First-principles data

Task: estimate the r²SCAN result for NaCaLaF6 [P3] (biaxially strained by -2% in the (0001) plane).
Answer: ε_zz (z normal to the (0001) plane) 1.678 %

Task: estimate the optB86b-vdW result for K2BaMo2O8 [R-3m] (remark: doubtful: it includes the strain energy of another functional's geometry).
Answer: E_form -2.5 eV atom⁻¹